{"compound": "A15 V₃Ir", "space_group": "Pm-3n, #223", "system": "platinum-on-vanadium substitution, 1-in-24 replacement", "method": "PBEsol", "average DOS within approximately ±0.4 eV of the Fermi level [states/eV per atom]": 0.857}
{"compound": "ZrPbO₄", "space_group": "I4₁/a, #88", "system": "(110)-oriented surface, 5.5-Å-thick slab", "method": "PBEsol", "electron affinity [eV]": 5.49}
{"compound": "ZrTi₂TaN₄", "space_group": "P2/m, #10", "system": "oxygen-on-nitrogen substitution (next to 2 Ta, 3 Ti and 1 Zr), 1-in-16 replacement", "method": "r2SCAN", "ΔE_sub [eV]": -1.59}
{"compound": "ZrCd", "space_group": "P4/nmm, #129", "method": "LDA", "remark": "doubtful: it includes the strain energy of another functional's geometry", "formation energy per atom [eV atom⁻¹]": -0.14}